Q: What does r2SCAN+SOC give for HfTa2N (P4/nmm, tetragonal)?
A: The electronic density of states near the Fermi level (within about 0.2 eV) is 0.601 states/eV per atom.

Task: estimate the LDA result for Zn2Si (Fm-3m) (+2% biaxial strain in the (001) plane, other dimensions held).
Answer: electronic density of states near the Fermi level (within about 0.2 eV) 0.223 states/eV per atom, mean carrier speed at the Fermi energy 10.24 10⁵ m/s, strain energy per atom 7.607 meV atom⁻¹ and mean in-plane stress σ∥ (positive = tensile) 3.545 GPa

Q: What does r2SCAN+D4 give for ThOHF (R-3m, rhombohedral)?
A: The theoretical energy band gap is 4.54 eV.

Task: estimate the RPA@r2SCAN result for Ta2AlGaB2 (Pm, monoclinic).
Answer: mixing energy relative to TaAlB and TaGaB in the Cmcm structure -4.246 meV atom⁻¹